1. BaLa2ZnO5 (I4/mcm, tetragonal): r²SCAN electron polaron coupling constant α 3.05, electron polaron binding energy E_p 176 meV, conduction-band polaron mass 1.9 m0, α_h 3.51, hole polaron binding energy 205 meV, hole-polaron mass m_pol 3.2 m0
2. Ag3SbS4 (Pmn21, orthorhombic): r²SCAN electron polaron coupling constant α 0.259, electron polaron binding energy E_p 6.5 meV, conduction-band polaron mass 0.13 m0, α_h 0.619, hole polaron binding energy 16 meV, effective longitudinal optical phonon frequency 25 meV
3. LiAl2(OH)6Cl layered double hydroxide: r²SCAN+rVV10 and r²SCAN electron polaron coupling constant α 3.14, electron polaron binding energy E_p 210 meV, conduction-band polaron mass 1.1 m0, α_h 9.11, effective longitudinal optical phonon frequency 64 meV
4. PdIn6Ga2O8 (Fm-3m, cubic): r²SCAN electron polaron coupling constant α 0.550, electron polaron binding energy E_p 32 meV, conduction-band polaron mass 0.20 m0, α_h 3.25, hole polaron binding energy 198 meV, effective longitudinal optical phonon frequency 58 meV